First-principles data

With HSE06 hybrid DFT, we obtain for oxygen vacancy with incorporated nitrogen near the interface of amorphous SiO$_2$ on amorphous InGaZnO$_4$, model 2 (d$_{int}$ = 1.2 Å (in a-InGaZnO$_4$, from interface #1)) (remark: one site in one model) a net spin moment of the cell at charge 0 of 1 Bohr magnetons, a nearest-neighbor distance of the N atom, to Zn, charge state 0 of 1.903 Å, a net atomic charge on the N atom from IAO population analysis, charge state 0 of -1.03 e and a largest atomic Hirshfeld spin population, on N, charge state 0 of 0.82 Bohr magnetons.
With HSE06 hybrid DFT, we obtain for an O vacancy with extra NH, near the a-Al$_2$O$_3$/a-InGaZnO$_4$ interface (d$_{int}$ = 6.4 Å (in a-InGaZnO$_4$, from interface #1)) (remark: one site in one model; the passivant doesn't stay bonded at the defect) a net spin moment of the cell at charge +3 of 1 Bohr magnetons and a largest atomic Hirshfeld spin population, on O, charge state +3 of 0.47 Bohr magnetons.
With HSE06 hybrid DFT, we obtain for H_i near the SiO$_2$/4H-SiC interface, polar (0001) and (000-1) faces (0.3 Å into the amorphous SiO2 from interface 2, the C face, (000-1), of 4H-SiC against SiO2, bonded to 1 C + 1 Si at charge +1, bonded to 1 Si at charge -1) (remark: one site in one model) a net spin moment of the cell at charge +1 of 0.00 Bohr magnetons, a nearest-neighbor distance of the H atom, to C, charge state +1 of 1.118 Å and a net atomic charge on the H atom from IAO population analysis, charge state +1 of 0.23 e.
Calculations on an O vacancy with extra NH, near the a-Al$_2$O$_3$/a-InGaZn$_4$O$_7$ interface (d$_{int}$ = 0.2 Å (in a-Al$_2$O$_3$, from interface #1)) with HSE06 hybrid DFT (remark: one site in one model; the passivant doesn't stay bonded at the defect) yield a net spin moment of the cell at charge +2 of 0.00 Bohr magnetons.
With HSE06 hybrid DFT, we obtain for C on S's site beside a vacancy of S in the same plane in free-standing monolayer 2H-MoS2 (remark: such sites, shapes and spins missed their lab check) a total magnetic moment (spin only) in charge state -1 of 1 Bohr magnetons, a nearest-neighbor C–Mo distance in charge state -1 of 1.98 Å, a Q$_B$(C) at q = -1 of -0.93 e, a total magnetic moment (spin only) in charge state -2 of 0.0 Bohr magnetons, a nearest-neighbor C–Mo distance in charge state -2 of 1.92 Å and a Q$_B$(C) at q = -2 of -0.99 e.
Calculations on oxygen vacancy near the SiO$_2$/Si(110) interface (at a depth of 3.4 Å in amorphous SiO$_2$ from interface 2, 2-fold coordinated by Si) with HSE06 hybrid DFT (remark: one site in one model) yield a net spin moment of the cell at charge +2 of 0.00 Bohr magnetons and a shortest Si-Si distance across the vacancy in charge state +2 of 5.35 Å.
Calculations on O-deficient site (V_O) with added N close to the a-HfO$_2$/a-In$_3$GaZn$_2$O$_8$ interface (d$_{int}$ = 6.4 Å (in a-In$_3$GaZn$_2$O$_8$, from interface #1)) with HSE06 hybrid DFT (remark: one site in one model) yield a net spin moment of the cell at charge -1 of 0.00 Bohr magnetons, a nearest-neighbor distance of the N atom, to Ga, charge state -1 of 1.834 Å and a net atomic charge on the N atom from IAO population analysis, charge state -1 of -1.11 e.
Calculations on a vacancy–adatom pair (V_W with an adjacent H adatom) in isolated single-layer 2H-WSe$_2$ with HSE06 hybrid DFT (remark: such sites, shapes and spins missed their lab check) yield a total magnetic moment (spin only) in charge state +1 of 0.0 Bohr magnetons, a nearest-neighbor H–Se distance in charge state +1 of 1.48 Å, a height of the H atom above the outermost atomic plane (q = +1) of 1.20 Å, a Q$_B$(H) at q = +1 of -0.08 e, a total magnetic moment (spin only) in charge state 0 of 1 Bohr magnetons and a nearest-neighbor H–Se distance in charge state 0 of 1.49 Å.
Calculations on single Mo vacancy in a freestanding 2H-MoTe$_2$ monolayer with HSE06 hybrid DFT (remark: the spin is unsure; may be a broken-symmetry spin state; such sites, shapes and spins missed their lab check) yield a total magnetic moment (spin only) in charge state 0 of 2 Bohr magnetons and a total magnetic moment (spin only) in charge state -2 of 2 Bohr magnetons.
Calculations on defect complex of Sn_Ga and H near the interface of amorphous HfO$_2$ on amorphous InGa$_3$Zn$_2$O$_8$ (d$_{int}$ = 1.4 Å (in a-InGa$_3$Zn$_2$O$_8$, from interface #1)) with HSE06 hybrid DFT (remark: one site in one model; the passivant doesn't stay bonded at the defect) yield a net spin moment of the cell at charge +1 of 1 Bohr magnetons and a largest atomic Hirshfeld spin population, on Sn, charge state +1 of 0.39 Bohr magnetons.